Simulation summary

Calculations on BaCr$_{4}$Sb$_{2}$O$_{12}$ in No. 87 with r²SCAN+U yield a main component V$_{zz}$ of the EFG tensor at Ba of 14.0 ×10²¹ V/m², an asymmetry parameter of the electric field gradient at Ba of 0.00, a Ba quadrupolar coupling constant C$_{Q}$ (absolute value) of 79.7 MHz, a highest-frequency Ba NQR line of 39.9 MHz, a main component V$_{zz}$ of the EFG tensor at Cr of -1.33 ×10²¹ V/m² and an asymmetry parameter of the electric field gradient at Cr of 0.94.
With r2SCAN, we obtain for Rb$_{5}$SbO$_{4}$F$_{2}$ in No. 38 a Sb–O nearest-neighbor distance of 1.89 angstrom, a Rb–O nearest-neighbor distance of 2.73 angstrom and a Rb–F nearest-neighbor distance of 2.74 angstrom.
Calculations on MgCu6Zn5 in Cmmm with r2SCAN yield a 400–700 nm absorption cross section per volume of a sphere in water in the small-particle limit of 25 μm²/μm³ and a 700–1350 nm absorption cross section per volume of a sphere in water in the small-particle limit of 0.61 μm²/μm³.
With r²SCAN+rVV10, we obtain for YTeAt in No. 59 a hole DOS effective mass of 0.74 m_e, a valence band effective density of states N$_{v}$ at room temperature of 1.6e+19 per cm³ and a valence-band separation E$_{v1}$ − E$_{v2}$ of 0.02 eV.
With r2SCAN, we obtain for MnNiP in P21/m a Mn 3d orbital occupancy per atom of 5.6, a centre of gravity of the occupied Mn 3d states with respect to the Fermi energy of -3.08 eV, a Ni 3d orbital occupancy per atom of 8.9, a centre of gravity of the occupied Ni 3d states with respect to the Fermi energy of -2.67 eV, a P 3p orbital occupancy per atom of 4.0 and a centre of gravity of the occupied P 3p states with respect to the Fermi energy of -5.40 eV.
Calculations on La$_{3}$Pd$_{2}$In$_{3}$ in No. 12 with r2SCAN yield a DOS(E$_{F}$) of 0.59 per eV per atom.
With r²SCAN+rVV10, we obtain for KGdAuSe$_{3}$ in No. 63 an Au–Se nearest-neighbor distance of 2.56 angstrom, a Gd–Se nearest-neighbor distance of 2.90 angstrom and a K–Se nearest-neighbor distance of 3.30 angstrom.
Calculations on La$_{8}$Ge$_{3}$PTe$_{4}$ in No. 166 with r²SCAN+rVV10 yield a Te 5p partial density of states at the Fermi level per eV per Te atom of 0.041.